Computed values

1. IrMgRuSn in F-43m: PET-OMat-S (machine-learned potential) (remark: without LO-TO splitting) highest optical phonon frequency at Γ 294 1/cm
2. CoCu2Ni3 in P-3m1: PET-OMat-S (machine-learned potential) (remark: without LO-TO splitting) highest optical phonon frequency at Γ 278 1/cm
3. Cu3Ni3Ti2 in R32: MACE-MPA-0 (machine-learned potential) (remark: without LO-TO splitting) highest optical phonon frequency at Γ 310 1/cm
4. Sc3Ru3Ge2Si in P-62m: SevenNet-0 (machine-learned potential) (remark: without LO-TO splitting) highest optical phonon frequency at Γ 369 1/cm
5. AsIn5Sb4 in I-4: GGA-PBEsol (remark: without LO-TO splitting) highest optical phonon frequency at Γ 202 1/cm
6. BeTe2Zn in P3m1: MACE-MPA-0 (machine-learned potential) (remark: without LO-TO splitting) highest optical phonon frequency at Γ 462 1/cm
7. Mo5Nb6Pt in Immm: PET-OMat-S (machine-learned potential) (remark: without LO-TO splitting) highest optical phonon frequency at Γ 242 1/cm
8. F6Fr2LuRb in Fm-3m: PET-MAD-S 1.6 (machine-learned potential) (remark: without LO-TO splitting) highest optical phonon frequency at Γ 481 1/cm
9. HgSSe2Zn2 in Imm2: Stillinger-Weber (force field) (remark: without LO-TO splitting) highest optical phonon frequency at Γ 426 1/cm
10. GeNi3Rh4 in I4/mmm: PET-OMat-S (machine-learned potential) (remark: without LO-TO splitting) highest optical phonon frequency at Γ 254 1/cm
11. Ba2O8Zr3 in C2/m: GGA-PBEsol (remark: without LO-TO splitting) highest optical phonon frequency at Γ 639 1/cm
12. BaO6RhTe in P312: MACE-MPA-0 (machine-learned potential) (remark: without LO-TO splitting) highest optical phonon frequency at Γ 602 1/cm